Computed values

RbLaCdO3 (space group P21/m)
functional: r²SCAN
electronic band gap at the r2SCAN level without SOC: 2.67 eV

Eu3SbO6 (space group R-3, rhombohedral)
functional: r²SCAN
average Bader volume of Eu: 18.0 Å³
average Bader volume of Sb: 9.2 Å³
average Bader volume of O: 15.6 Å³

K2SrCdBi2 (space group Pmc21)
functional: r²SCAN+rVV10
electron effective mass along [001]: 0.043 m_0
effective electron mass in the a direction: 0.044 m_0
effective electron mass in the b direction: 0.097 m_0

RbAgTe (space group P63/mmc)
functional: r²SCAN+rVV10
energy above the hull (EAH): 0.0 meV/atom
cohesive energy E_c: 2.91 eV per atom
crystallographic density D_x: 5.32 g/cm³
formation energy with SOC: -0.741 eV per atom

Sr2Ca3Pt2 (space group C2/m, monoclinic)
functional: r²SCAN
CIELAB lightness L*: 81
redness (a*): -6
b*: 19
CIELAB chroma C*: 20

RaAl(BO3)F2 (space group P63/m, hexagonal)
functional: r²SCAN
m*_DOS (electrons): 0.41 m_0
effective density of states in the conduction band at room temperature: 6.7e+18 cm^-3
energy separation to the next conduction band: 1.72 eV
valence-band hole effective mass: 6.2 m_0
valence band DOS mass: 18 m_0
N_V (300 K): 2e+21 cm^-3

SrCa2YS4 (space group P2/m)
functional: r²SCAN
reflectance at 450 nm: 10 %
reflectance at 550 nm: 6 %
reflectance at 633 nm: 3 %
reflectance at 650 nm: 3 %

Ba3In2Sn9 (space group Immm, orthorhombic)
functional: r²SCAN
Ba 5p orbital occupancy per atom: 6.0
occupied Ba 5p band center relative to the Fermi level: -14.42 eV
In 5s orbital occupancy per atom: 1.5
occupied In 5s band center relative to the Fermi level: -4.82 eV
In 5p orbital occupancy per atom: 1.9
occupied In 5p band center relative to the Fermi level: -3.60 eV